DFT results

| Crystal | Symmetry | Case | Functional | Remark | Result |
|---|---|---|---|---|---|
| MgCuAl2 | Cmcm, #63 | neutral point defect Mg_Cu, 32 atoms per supercell, pure elements as reference | MACE-MPA-0 (machine-learned potential) | - | formation enthalpy 1.81 eV |
| Sr2ZrTiO6 | I4/m | (100) surface, 11.2 Å film | DFT (r2SCAN) | - | IP 6.35 eV |
| Mg3ZnIn2 | P-62m, #189 | - | DFT (PBEsol) | doubtful | electronic density of states near the Fermi level (within about 0.4 eV) 0.408 states/eV per atom |
| WGeSi | I4mm, #107 | (1 1 0) slab, 11.5 Å slab | DFT (PBEsol) | - | work function Φ 4.42 eV |
| HfSnS2Se2 | P2/m | sheet, 3 layers | DFT (LDA) | doubtful | electronic density of states near the Fermi level (within about 0.2 eV) 0.188 states/eV per atom |
| Nb2Ti2CN3 | I4/mmm, #139 | - | DFT (PBEsol) | - | electronic density of states near the Fermi level (within about 0.4 eV) 0.399 states/eV per atom; E_mix (ref. NbTiN2 and NbTiC2, both P4/mmm) -8.471 meV atom⁻¹ |
| BaZrO3 | I4/mcm, #140 | (1 0 0) slab, 6.0 Å slab | DFT (PBE) | - | IP 4.72 eV |
| BaSr2Ti3O9 | P-3m1, #164 | neutral point defect V_Sr, 30 atoms per supercell, pure elements as reference | MACE-MPA-0 (machine-learned potential) | - | formation enthalpy 8.11 eV |
| InGaO3 | R-3 | (0001) surface, 18.8 Å film | PET-OMAD-S (machine-learned potential) | - | surface energy σ 1.16 J/m2 |
| ZrSn2S6 | C2/m | - | r2SCAN+D3(BJ) | - | volume per atom 23.0 Å³ per atom |
| TiCuAl3 | P3m1, #156 | - | EAM (force field) | - | lowest zone-center optical phonon frequency (negative if imaginary) 90.50 1/cm |
| LiBC | P63/mmc | - | DFT (PBEsol) | doubtful: it includes the strain energy of another functional's geometry | E_f -0.36 eV atom⁻¹ |